DFT results

[HSE06 on r2SCAN geometries] amorphous In-Zn-O with In:Zn = 1:1, O atom (bonded to 4 In at 2.12 to 2.45 Å), pristine, quenched model 5 (remark: such values missed their lab check; a learned potential made the glass): C_Q(¹⁷O) = -1.68 MHz
[HSE06 on r2SCAN geometries] amorphous Ga-Zn-O with Ga:Zn = 1:1, O atom (bonded to 2 Ga and 1 Zn; 3.55 Å from the defect) at interstitial H (charge +1; as a hydroxyl; nearest metals Zn at 2.3 Å, Zn at 2.4 Å, Zn at 2.4 Å, Zn at 2.6 Å and Ga at 3.6 Å) (remark: such values missed their lab check; a learned potential made the glass): C_Q(¹⁷O) = 4.25 MHz
[HSE06 on r2SCAN geometries] a-InGaZnO (In:Ga:Zn = 3:2:1), O atom (bonded to 2 In, 1 Ga and 1 Zn at 1.88 to 2.44 Å), pristine, quenched model 5 (remark: such values missed their lab check; a learned potential made the glass): C_Q(¹⁷O) = -3.58 MHz
[DFT-r2SCAN] amorphous Ga-Zn oxide (Ga:Zn = 2:1), O atom (bonded to 2 Ga and 1 Zn at 1.80 to 1.99 Å) (the lower in coupling of 2 such), defect-free, quenched sample 3 (remark: such values missed their lab check; a learned potential made the glass): C_Q(¹⁷O) = -5.00 MHz, EFG asymmetry parameter η = 0.86